DFT results

Task: estimate the AMSET (on r2SCAN's bands) result for Zn2Ge3O8 (space group P4_332, #212) (wavelength: 248, thickness: 2000, diameter: 80, bias: 5, gap: HSE06, bands: semilocal, electron mobility: 70) (remark: with an input set by hand).
Answer: mobility μp of holes in the photodiode material 9.2 cm²/(V s)

Task: estimate the HSE06+D3 result for CdZn3S4 (space group P-43m, #215).
Answer: volume per atom 20 Å³ per atom

Q: What does DFT (PBEsol) give for PrPd2O4 (space group I4_1/a, #88)?
A: The bulk elastic modulus is 164 GPa.

Q: What does AMSET without the carriers' screening of phonons (r2SCAN's bands fitted to HSE06's, with spin-orbit coupling) give for MgCdSe2 (space group Pna2_1, #33) (temperature: 300, bands: hse06, carriers: holes, doping: 19)?
A: The AMSET hole drift mobility at T = 300 K is 12 cm²/(V s), the hole mobility μh at 300 K along the second-highest-mobility axis (AMSET) is 12 cm²/(V s), the POP share of the total hole scattering rate at 300 K (pure crystal) is 92 %, the intrinsic hole–polar-phonon scattering rate at 300 K is 111.5 per ps, the hole drift mobility μ computed using AMSET at a carrier density of 10¹⁹ cm⁻³ and 300 K is 9 cm²/(V s) and the σ (p = 10¹⁹ cm⁻³, 300 K, AMSET) is 14 S/cm.

Task: estimate the r2SCAN+rVV10 result for the (110) surface of Tl3AlCl6 (space group Cmc21).
Answer: VBM depth below vacuum 6.2 eV

Q: What does r2SCAN meta-GGA give for YAu3Ga2 (space group Pnma, #62)?
A: The formation energy from the elements is -0.6 eV/atom.

Q: What does DD-RSH-CAM with spin-orbit coupling give for CaPtTeO6 (space group P312)?
A: The calculated band gap is 5.5 eV.

Task: estimate the HSE06 hybrid DFT result for Ba2GaGeP (space group P2_1/m, #11).
Answer: net spin moment 0.0 μB per atom

Task: estimate the HSE06 hybrid DFT result for Sc2SnTe4 (space group Pnma, #62).
Answer: volume per atom 30 Å³ per atom

Task: estimate the Boltzmann equation in r2SCAN+U result for CrVMoO7 (space group P-1, #2) (remark: without scattering by spins).
Answer: lattice thermal conductivity anisotropy κ_max/κ_min at 300 K (r2SCAN+U, BTE) 1.51, smallest principal value of the lattice thermal conductivity tensor at 300 K from the Boltzmann transport equation with r²SCAN+U 2.06 W/(m·K) and average lattice thermal conductivity at 300 K from the Boltzmann transport equation with r2SCAN+U 2.48 W/(m·K)

Task: estimate the r2SCAN meta-GGA result for Ni5SiB (space group P4/mmm).
Answer: ρ 7.95 g/cc, ΔE vs. competing phases 30 meV per atom, cohesive energy 5.22 eV/atom and density of states at the Fermi level 0.69 per eV per atom

Task: estimate the HSE06 hybrid DFT result for Rb2BaO2 (space group P-3m1, #164).
Answer: calculated band gap 2.4 eV

Task: estimate the r2SCAN meta-GGA result for the (121) surface of CdZnGe2P4 (space group I-4).
Answer: E_surf 0.8 J/m^2

Task: estimate the r2SCAN meta-GGA result for luzonite-type Ga3AlAs4.
Answer: net spin moment 0.0 μB per atom

Q: What does r2SCAN meta-GGA give for PuVSi3 (space group P63/mmc)?
A: The highest magnetic moment on any atom is 4.86 μ_B, the μ_0M_s is 0.00 T, the spin polarization ratio at the Fermi energy (absolute value) is 0.00 % and the energy by which FM order is favored over the best competing order is -76 meV per magnetic atom.

Task: estimate the r2SCAN meta-GGA result for La2MgGeO6 (space group P2_1/c, #14) (temperature: 300).
Answer: κL along the highest-κ direction at 300 K (r2SCAN, BTE) 4.09 W/(m·K), Tr(κL)/3 of the isotopically pure material at 300 K (BTE, r2SCAN functional) 3.62 W/(m·K), r2SCAN BTE 4ph share of heat-carrying phonon scattering at T = 300 K 11.5 %, r2SCAN BTE mean free path Λ50 at 50% thermal conductivity accumulation at 300 K 16.9 nm, lattice thermal conductivity along the a axis at 300 K from the Boltzmann transport equation with r2SCAN 3.94 W/(m·K) and BTE-calculated b-direction phonon thermal conductivity κph at 300 K in r2SCAN 4.09 W/(m·K)